Calculated properties

Compound  Symmetry  Theory  Result
K2InMoF6  Pmmn  r2SCAN+U  hole eff. mass (b direction) 3.1 mₑ; hole effective mass along [100] 24 mₑ
HfS2  P21/m  r²SCAN  hole eff. mass (b direction) 0.50 mₑ; hole effective mass at 22° from the normal to the bc plane 0.84 mₑ; hole mass 8° off [10−1] 1.4 mₑ